Computed values

At the TM level, NbIrCo (space group No. 194) (at 8 GPa) shows a near-Fermi-level density of states (DOS, window half-width ≈ 0.2 eV) of 0.744 states/eV per atom.
According to PET-MAD-S 1.6 (machine-learned potential), LiSrP (space group No. 129) has an E_f of -1.16 eV per atom.
At the PET-OMAD-S (machine-learned potential) level, In2PSb (space group C2/m) shows an E_f of -0.01 eV per atom.
According to DFT (r2SCAN), RbCdYBr₅Cl (space group No. 1) (remark: without LO-TO splitting) has a highest Γ-point phonon frequency of 248 cm^-1.
At the DFT (r2SCAN) level, HfZr2GeO8 (space group I-42m) shows a low-frequency dielectric constant of 22.1.
At the DFT (r2SCAN) level, Zn₄S₃O (space group No. 215) shows a highest Γ-point phonon frequency of the simulation cell of 399.9 cm^-1 and a mixing energy relative to ZnS and ZnO in the F-43m structure of 76.98 meV atom⁻¹.
According to optB88-vdW, ZrVCSi (space group No. 164) has an E_f of -0.62 eV per atom.
According to DFT (r2SCAN), Na₂HgBi (space group No. 63) (on the lattice of Na2AuBi) (remark: without LO-TO splitting) has a highest Γ-point phonon frequency of 190 cm^-1.